Simulation summary

Task: estimate the PET-MAD corrected by r²SCAN result for Cu5Be3Zn2 (space group P4/mmm).
Answer: volumetric enthalpy of fusion (based on cold-crystal density) 1.95 kJ/cm³

Q: What does r²SCAN give for ZrNi9Si4 (space group I4/mcm)?
A: The net magnetization is 0.0 Bohr magnetons per atom.

Task: estimate the r²SCAN+rVV10 result for I6TcV (space group Cc, No. 9).
Answer: largest altermagnetic band splitting 0.29 eV, mean altermagnetic band splitting 0.077 eV and energy gain of the most stable altermagnetic configuration over the lowest non-altermagnetic one 1.3 meV per magnetic atom

Q: What does r²SCAN give for Ir3Os4Ta (space group P-6m2, No. 187)?
A: The theoretical density is 21.79 g/cc, the energy relative to competing phases is 156 meV/atom, the cohesive energy per atom is 7.95 eV per atom and the density of states at the Fermi level is 0.56 per eV per atom.

Q: What does r²SCAN give for a B2Ru2Th(101) slab (space group Fddd, No. 70)?
A: The surface energy per unit area is 2.1 J/m^2.

Q: What does r²SCAN give for Mg4O9Sb2 (space group P-3c1, No. 165)?
A: The ΔHf is -2.4 eV per atom.

Task: estimate the GGA-PBEsol result for TcRhGeAs (space group P21/m).
Answer: net magnetization 0.0 Bohr magnetons per atom

Q: What does r²SCAN+rVV10 give for BeC2NiV2 (space group P-4m2, No. 115)?
A: The net magnetization is 0.0 Bohr magnetons per atom.

Task: estimate the GGA-PBE result for Be4C3Zr (space group R-3m, No. 166).
Answer: ΔHf -0.3 eV per atom

Q: What does r²SCAN+rVV10 give for H2TeO4 (space group P21)?
A: The ΔHf is -1.0 eV per atom.

Task: estimate the r²SCAN result for NaSc2TaC2 (space group P63/mmc) (no spin).
Answer: theoretical density 5.08 g/cc, cohesive energy per atom 5.93 eV per atom and density of states at the Fermi level 0.53 per eV per atom

Q: What does GGA-PBE give for CuOs2Ta5 (space group R-3m, No. 166)?
A: The net magnetization is 0.0 Bohr magnetons per atom.

Q: What does r²SCAN give for AsNiSbSn (space group P-1, No. 2)?
A: The ΔHf is -0.2 eV per atom.

Q: What does r²SCAN give for Ca4Co9La2Ni4Sb (space group I4/mcm, No. 140)?
A: The theoretical density is 5.92 g/cc, the energy relative to competing phases is 52 meV/atom, the cohesive energy per atom is 4.18 eV per atom and the density of states at the Fermi level is 0.68 per eV per atom.

Task: estimate the r²SCAN result for O8Tm2Yb5 (space group R-3m, No. 166).
Answer: volume per atom 13 Å³/atom

Task: estimate the HSEsol result for cesium palladium(IV) bromide (space group P-3m1, No. 164).
Answer: net magnetization 0.0 Bohr magnetons per atom